Calculations on a Na substitutional on Sr (Na_Sr) in cubic strontium titanate [#221] with hybrid DFT (HSE06) (remark: the host's gap is unsure; not checked against measurements) yield a (-/+) transition level above the valence band of 0.63 eV and a (-/+) transition level below the conduction band of 2.70 eV.